Simulation summary

Crystal; Symmetry; Case; Method; Remark; Result
reaction Ru(EtCp)(dmpd)* → Ru(CH3C(CH)CHC(CH2)CH3)(EtCp)* + H* on Ru(0001) precovered with 7.5 O per nm²; -; 1.59 nm² cell, dmpd: 2,4-dimethylpentadienyl; harmonic transition-state theory on r2SCAN+rVV10//rev-vdW-DF2; "the same calculation in rev-vdW-DF2 missed its lab check on clean surfaces' barriers; may be too fast, as any rise to the separated fragments isn't counted"; "log10(k1/s⁻¹), forward step, T = 200 °C 9.8; log10(k1/s⁻¹), forward step, T = 300 °C 10.4; log10(k1/s⁻¹), forward step, T = 400 °C 10.8"
gaseous Si(nPr)(OMe)3; -; name: trimethoxy(propyl)silane; ωB97X-D3(BJ); -; zero-point vibrational energy 6.102 eV
CCCO(a) → C2(a) + CO(a) on the rhodium (211) surface; -; -; harmonic transition-state theory on r2SCAN+rVV10//rev-vdW-DF2; "the same calculation in rev-vdW-DF2 missed its lab check on barriers; the slab's lower magnetic state isn't used"; "log10(k1/s⁻¹), forward step, T = 200 °C 8.5; log10(k1/s⁻¹), forward step, T = 300 °C 9.4; log10(k1/s⁻¹), forward step, T = 400 °C 10.0; log10 of the reverse reaction rate per site in s⁻¹ at unit coverages and 300 °C 0.7"
Y,Si-codoped polar orthorhombic (Pca2_1) HfO2 with Y on 6.25% and Si on 3.12% of the cation sites and compensating vacancies on 1.56% of the O sites; -; stress-free, one quasi-random Hf29Y2SiO63 cell; LDA; not checked against measurements; "lattice parameter a 5.185 Å; b-axis length 4.993 Å; c lattice parameter 5.021 Å"
the gas-phase dissociative electron attachment e⁻ + Sn(SiMe3)Cl3 → Sn(SiMe3)Cl2 + Cl⁻; -; -; B2GP-PLYP-D3(BJ)//ωB97X-D3(BJ); not checked against measurements; 0 K thermochemical limit for the reaction 0.16 eV
chlorine adatom on platinum (111); -; -; transition-state theory on RPBE with r2SCAN+rVV10's prefactor; the same calculation in r2SCAN+rVV10 missed its lab check on barriers; "adatom hop rate per path along the easy diffusion direction at 25 °C 1.8e+10 s⁻¹; adatom hop rate per path along the easy diffusion direction at 100 °C 6.4e+10 s⁻¹; adatom hop rate per path along the easy diffusion direction at 250 °C 2.7e+11 s⁻¹"
4H-carborundum; P6_3mc, #186; calcium replacing silicon (Ca_Si), 4H polytype, quasi-cubic (k) Si site, charge +1, 3 unpaired electrons, no free-carrier scattering, 1e20 defects/cm³, averaged over directions; HSE06 (partly with r2SCAN force constants) + T-matrix and Boltzmann transport; "the same calculation in r2SCAN missed its lab check on dopants that give free carriers; the defect's scattering is probably a little low; leaves out scattering by the defect's spin or reorientation; from a small supercell, whose images affect the defect strongly"; "phonon thermal conductivity degradation (T = 300 K) 66 %; increase in thermal resistivity at 300 K 4.1 m K/kW"
gas-phase reaction GaCl(OH)2 → Ga(OH)2 + Cl; -; -; CCSD(T)//PBE0-D3(BJ); not checked against measurements; bond dissociation energy at 298 K (as an enthalpy) 417.6 kJ/mol
cubic strontium titanium trioxide; -; phosphorus replacing strontium (P_Sr); r2SCAN with HSE06 band edges; a further charge may be stable; "upper limit of the stable charge-state range 3 e; lowest stable charge state q 1 e"
gas-phase dissociative electron attachment e⁻ + Ta(NtBu)(NEt2) → Ta(NEt2) + NtBu⁻; -; -; PBE0-D3(BJ)//ωB97X-D3(BJ); not checked against measurements; 0 K thermochemical limit for the reaction 5.65 eV
interfacial Cl in the Cu(111)/two-layer graphene coincidence supercell; -; one solute atom per 0.66 nm², matched at 12:13 surface cells, rotated by 16.1°, graphene strained by -1.5% and -1.5%; rev-vdW-DF2; "the same calculation in r2SCAN missed its lab check; an idealized interface, with no sites tried inside the graphene"; Rice-Wang change in work of separation per solute atom, solute on the Cu fracture surface (negative if embrittling) -1.24 eV
bond scission in a free Y(SiH3)3 molecule to form Y(SiH3)2 and SiH3; -; -; PBE0-D3(BJ)//ωB97X-D3(BJ); not checked against measurements; bond cleavage energy at 0 K 2.37 eV
ZrNiBi; F-43m; r2SCAN structure; PBEsol; -; "areal ballistic conductance for transport normal to the (001) plane 0.515 ×10¹⁵ S/m²; areal ballistic conductance for transport normal to the (110) plane 0.579 ×10¹⁵ S/m²; areal ballistic conductance for transport normal to the (111) plane 0.609 ×10¹⁵ S/m²"
gas-phase dissociative ionization e⁻ + SiCl3(NHtBu) → SiCl2(NHtBu) + Cl⁺ + 2 e⁻; -; -; ωB97M-V//ωB97X-D3(BJ); not checked against measurements; 0 K thermochemical limit for the reaction 17.83 eV
HfSiO4-covered Si(001); -; model's only O atom bonded to two Hf in the amorphous HfSiO4 in a stack; PBEsol on HSE06 geometries; "atoms' shifts narrowly missed their lab check; one small model of the interface"; initial-state O 1s core-level shift relative to the mean line inside amorphous HfSiO4 -0.60 eV
reaction Rh(Me-amd)* → Rh(CH3NC(CH2)NCH3)* + H* on Si-terminated MnP-type RhSi(011) (axes b < a < c); -; Me-amd: N,N'-dimethylacetamidinate; r2SCAN+rVV10//rev-vdW-DF2; this method puts whole depositions too far uphill; ΔE_rxn (species adsorbed separately) 0.15 eV
alpha-quartz SiO2; P3221; Sn on Si's site next to interstitial O, charge -2, C1 symmetry, atom: the defect's O, with 2 Si and 1 Sn as neighbours; HSE06 at r2SCAN's lattice; -; highest local vibrational mode (LVM) frequency with only this atom allowed to move 696 1/cm
Si segregant at the N-terminated Cu(111)/WC-type TaN(0001) coincidence interface; -; substituting on the most open Cu site, one solute atom per 0.66 nm², matched at 4:3 surface cells, rotated by 30°, TaN strained by -0.6% and -0.6%; r2SCAN; "not checked against measurements; an idealized interface, with no sites tried inside the TaN"; dopant or impurity segregation energy, bulk Cu substitutional site as zero (negative if trapped) 0.11 eV
amorphous In-Ga-Zn oxide (In:Ga:Zn = 3:1:1); -; "O atom (bonded to 3 In and 1 Ga; 3.78 Å from the defect) at interstitial H (charge +1; as a hydroxyl; nearest metals In at 2.5 Å, Ga at 2.6 Å, In at 2.7 Å, In at 2.7 Å and In at 2.8 Å)"; r2SCAN; "not checked against measurements; a learned potential made the glass; without the cell's charged background, about 0.2 eV higher per unit of positive charge; with the core hole its sign may differ"; "initial-state O 1s core-level binding energy shift relative to the O average in the defect-free film -0.03 eV; initial-state O 1s core-level binding energy shift relative to the same atom in the defect-free structure -0.02 eV"
intermediate in the aqueous cleavage of the Ge-O bond of Ge(OH)3-OSiH3 (a cluster model of SiGe's oxide) by HBr; -; "3 further explicit waters, etchant at 1 mol/L, its parts already together, associative path; at this point: adduct"; B3LYP-D4/C-PCM; -; "length of the Ge–O bond to the leaving group 2.082 Å; new Ge–Br bond length 2.432 Å; angle between the newly formed bond and the leaving-group bond 179 °"
amorphous form of In2O3; -; "O atom (bonded to 4 In; 3.98 Å from the defect) at an O vacancy (charge +2; the missing O was bonded to 3 In; nearest metals In at 2.5 Å, In at 2.7 Å, In at 2.8 Å, In at 2.9 Å and In at 3.6 Å)"; HSE06 on r2SCAN geometries; "such values missed their lab check; a learned potential made the glass"; ¹⁷O quadrupolar coupling constant C_Q 2.03 MHz
β-Ga2O3(010) prehydroxylated to 5.8 terminal and 5.8 bridging OH per nm² and then modified by exchanging 2.9 OH per nm² for Cl; -; 1.37 nm² cell; r2SCAN+rVV10; -; "⟨q_Bader⟩, added Cl, CN_Ga = 1 -0.64 e; mean length of the Cl-Ga bonds formed by added Cl with Ga coordination number 1 2.228 Å"
M-phase (P21/c) Hf0.5Zr0.5O2 (111) film with 5 layers of metal ions and vacuum on both sides; -; Hf and Zr in alternate planes, with 1 H2O taken up on each face per 49 Å² cell; r2SCAN+rVV10; "not checked against measurements; sensitive to the arrangement of H"; "average bond length of 1-fold cation-coordinated OH at the termination with the lower vacuum level 2.04 Å; atoms-in-molecules (AIM) charge averaged over OH species bonded to 1 cation on the face with the lower-lying vacuum level -0.66 e; average bond length of OH bonded to 2 cations on the surface with the lower vacuum level 2.12 Å; average net Bader charge of OH with 2 cation neighbors at the lower-vacuum-level surface -0.67 e"
non-crystalline In–Ga–Zn oxide with [In]:[Ga]:[Zn] = 2:1:1; -; O atom (bonded to 2 In and 1 Ga at 1.86 to 2.16 Å), defect-free, quenched sample 1; HSE06 on r2SCAN geometries; "such values missed their lab check; a learned potential made the glass"; ¹⁷O quadrupolar coupling constant C_Q 5.36 MHz
yttrium aluminum nitride (YAl3N4); Cm, #8; fluorine interstitial defect (F_i), an ordered alloy; r2SCAN with HSE06 band edges; "a lower state may be missing; the guest may have taken a host atom's site; a further charge may be stable"; upper limit of the stable charge-state range 2 e
Nb_2 cluster on 1L-WSe2; -; lowest form found, unreacted with the surface; rev-vdW-DF2; the same calculation in r2SCAN+rVV10 missed its lab check; "island binding energy per atom with respect to well-separated adatoms (> 0 if bound) 1.37 eV; energy to remove one atom from the cluster as an isolated adatom 2.75 eV; energy per atom above the bulk-metal reference 3.98 eV"
diamond cubic elemental silicon; -; substitutional gallium paired with substitutional zinc (Ga_Si–Zn_Si), charge -1, atom: Ga with 3 Si at 2.37 Å and 1 Zn at 2.88 Å, part of the defect; HSE06 ΔSCF on r2SCAN geometries; "such values missed their lab check, which had only other elements; one k-point can split like atoms by about 0.3 eV; less sure, as charge may have moved towards the hole"; Ga 2p core-level binding energy shift relative to substitutional Ga on the Si site in charge state -1 0.89 eV
amorphous InGaZnO4 (cooled at 270 K/ps); -; "Ga atom (bonded to 4 O; 3.78 Å from the defect) at an O vacancy holding two H (charge 0; as two H on metals; the missing O was bonded to 3 Zn; nearest metals Zn at 1.6 Å, Zn at 2.1 Å, Zn at 2.3 Å, Zn at 3.1 Å and In at 3.7 Å)"; r2SCAN; "not checked against measurements; a learned potential made the glass; with the core hole its sign may differ"; "initial-state Ga 1s core-level binding energy shift relative to the Ga average in the defect-free film 0.36 eV; initial-state Ga 1s core-level binding energy shift relative to the same atom in the defect-free structure -0.04 eV"
MoH + Cl channel of gas-phase MoHCl dissociation; -; -; CCSD(T)//ωB97X-D3(BJ); not checked against measurements; bond cleavage energy at 0 K 3.85 eV
CHOH(a) → CH(a) + OH(a) on the molybdenum (111) surface; -; -; harmonic transition-state theory on rev-vdW-DF2; this method missed its lab check on barriers; "log10(k1/s⁻¹), forward step, T = 200 °C 11.0; log10(k1/s⁻¹), forward step, T = 300 °C 11.5; log10(k1/s⁻¹), forward step, T = 400 °C 11.8; log10 of the reverse reaction rate per site in s⁻¹ at unit coverages and 300 °C -4.6"
β-Si3N4; P63/m; interstitial O, net spin 0 μB at charge 0 and 1 μB at charge -1; HISS; "a lower electronic state was found; one charge is never the lowest (negative U); such barriers missed their lab check, and real ones can be far lower"; classical h⁺ capture barrier (CCD curve crossing, q_initial = -1) 0.01 eV
neutral Ar atom interacting with a neutral Ba atom in vacuum; -; lowest electronic state found, head-on collision, by centre-of-mass energy; scalar-relativistic LDA; not checked against measurements; "distance of closest approach r0 at E = 1 eV 2.454 Å; distance of closest approach r0 at E = 3 eV 2.174 Å; distance of closest approach r0 at E = 10 eV 1.841 Å; distance of closest approach r0 at E = 30 eV 1.519 Å; distance of closest approach r0 at E = 100 eV 1.168 Å; distance of closest approach r0 at E = 300 eV 0.867 Å"